r²SCAN gives cristobalite-type BPO4 (space group I-4) (-1% uniaxial strain along [110]) a static dielectric constant of 5.
PBEsol gives β-trisilicon tetranitride (space group P63/m, No. 176) (relaxed from P63/m) a static dielectric constant of 8. Experiment gives it a static permittivity of 7.9 (β, ceramic, 298 K).
PBE predicts that LaScO3 (space group P3m1) (on the lattice of LaYO3) has a static dielectric constant of 30. Experiment gives unstrained LaScO3 (Pnma) a static permittivity of 30 (298 K).
r²SCAN predicts that K2Na3Cl5 (space group I4/mmm) has a static dielectric constant of 8.
PBEsol predicts that gamma-germanium(IV) nitride has a static dielectric constant of 16. Experiment gives Ge3N4 (phase not stated) a static permittivity of 6.5 (film).
PBEsol gives BeZnS2 (space group R3m, No. 160) (+3% biaxial strain parallel to (0001), zero out-of-plane strain) a static dielectric constant of 9.
PBEsol predicts that zinc telluride (ZnTe) ((110) biaxial strain, ε = +1.5%) (remark: doubtful) has a static dielectric constant of 12. In experiments on unstrained ZnTe (zincblende, F-43m), the static permittivity is 10.1 (single crystal, clamped).
PBEsol predicts that wurtzite AlN (space group P63mc) (+2% uniaxial strain along [11-20]) has a static dielectric constant of 9. When unstrained AlN (wurtzite, P63mc) is measured, the static permittivity is 8.5 (300 K).